DFT results

Q: What does PET-OMat-S (machine-learned potential) give for HgCd2S2Te [Imm2, No. 44] ((010) plane strained biaxially by -1.5%)?
A: The energy relative to the unstrained cell is 3.248 meV/atom and the mean in-plane stress, positive in tension is -1.170 GPa.

Task: estimate the sX-LDA result for zinc-blende ZnSe [F-43m] (+1.12% shear strain between [110] and [001]).
Answer: calculated smallest direct gap 2.267 eV
As measured, unstrained ZnSe (zincblende, F-43m) has a band gap of 2.82 eV (direct).